{"compound": "non-crystalline HfO2 carrying 6.7 OH per nm² of surface", "system": "Si atom (in C2H6ClSi; bonded to 2 C and Cl, and to O of the surface) of reacted SiMe2Cl2 (split into C2H6ClSi (on O) and Cl (on Hf)), coverage 0.84 per nm²", "method": "PBEsol ΔSCF on r²SCAN+rVV10 geometries", "remark": "not checked against measurements; one small patch, and a learned potential made the glass; other products may be lower", "core-level Si 2p3/2 binding-energy shift (relative to Si bonded to 2 C and 2 Cl in gaseous SiMe2Cl2) [eV]": -1.92}
{"compound": "Ru(0001), with a full layer of H in fcc hollows", "system": "Si atom (in C8H22N2Si; bonded to H and 2 N, and to 2 Ru of the surface) of reacted SiH2(NHtBu)2 (turned into C8H23N2Si (with H from the slab, on Ru)), coverage 0.63 per nm²", "method": "r²SCAN ΔSCF on r²SCAN+rVV10 geometries", "remark": "not checked against measurements; other products may be lower", "core-level Si 2p3/2 binding-energy shift (relative to Si bonded to 2 H and 2 N in gaseous SiH2(NHtBu)2, after adding the adsorbate-free surface's work function) [eV]": -0.01, "initial-state part of the Si 2p3/2 shift (relative to Si bonded to 2 H and 2 N in gaseous SiH2(NHtBu)2, after adding the adsorbate-free surface's work function) [eV]": 2.84, "final-state (screening) part of the Si 2p3/2 shift (relative to Si bonded to 2 H and 2 N in gaseous SiH2(NHtBu)2, after adding the adsorbate-free surface's work function) [eV]": -2.85}
{"compound": "clean NiSi(010) (Pnma setting, b the shortest axis)", "system": "Si atom (bonded to 4 O) of intact adsorbed Si(OEt)4, coverage 0.44 per nm²", "method": "r²SCAN ΔSCF on r²SCAN+rVV10 geometries", "remark": "not checked against measurements; the thin slab distorts; the surface is metastable, as it has a lower form", "core-level Si 2p3/2 binding-energy shift (relative to Si bonded to 4 O in gaseous Si(OEt)4, after adding the adsorbate-free surface's work function) [eV]": 1.12, "initial-state part of the Si 2p3/2 shift (relative to Si bonded to 4 O in gaseous Si(OEt)4, after adding the adsorbate-free surface's work function) [eV]": 2.92, "final-state (screening) part of the Si 2p3/2 shift (relative to Si bonded to 4 O in gaseous Si(OEt)4, after adding the adsorbate-free surface's work function) [eV]": -1.80}